reaction Mo(PhEt)2* → Mo(PhEt)* + PhEt* on Mo(321) precovered with 5.4 CO per nm², 1.67 nm² cell, PhEt: ethylbenzene | r2SCAN+rVV10//rev-vdW-DF2 (remark: the same calculation in rev-vdW-DF2 missed its lab check on clean surfaces' barriers; an adsorbate's ring lies on the surface, and has nearly left its metal) | activation barrier relative to the adsorbed reactant: 0.52 eV
Ti(OiPr)4 adsorbed on bare β-Si3N4(0001), adsorbed as the whole molecule, 0.67 per square nanometre | r2SCAN+rVV10 (remark: the surface is metastable, as it has a lower form) | E_def,surf: 1.35 eV | adsorbate strain energy (distortion/interaction analysis): 2.77 eV | adsorbate-slab interaction energy, excluding deformation energies: -10.36 eV | change in nonlocal dispersion energy on adsorption: -1.18 eV